Simulation summary

[DFT-PBEsol] SrScS2Cl [No. 12]: energy of formation = -2.03 eV per atom
[DFT-HSE06] NiO2F [No. 20]: energy of formation = -0.64 eV per atom
[DFT-HSE06] Pt8Cu [No. 139]: energy of formation = -0.09 eV per atom
[DFT (LDA)] CaPb2Br6 [No. 166]: energy of formation = -1.55 eV per atom
[DFT-PBEsol] Ni6InSn [No. 187]: energy of formation = -0.16 eV per atom
[DFT-PBEsol] CdIn2Se4 (cadmium indium selenide) [No. 97]: energy of formation = -0.32 eV per atom
[r2SCAN+D3(BJ)] CsNaIn2O2 [Cm] (remark: doubtful: it includes the strain energy of another functional's geometry): energy of formation = -1.19 eV per atom
[MACE-MPA-0 (machine-learned potential)] W2Mo [No. 65]: energy of formation = 0.00 eV per atom
[PBEsol+D3(BJ)] ordered Sr0.5Ca0.5O [No. 123], m/n superlattice, m = 3, n = 3 (remark: doubtful: it includes the strain energy of another functional's geometry): energy of formation = -3.01 eV per atom
[DFT-r2SCAN] Pd5InGe [P4/mmm]: energy of formation = -0.53 eV per atom
[r2SCAN+rVV10] Hf3Ru2Pd [No. 123]: energy of formation = -0.76 eV per atom
[DFT-HSE06] CsNa2Au3Bi2 [No. 166]: energy of formation = -0.36 eV per atom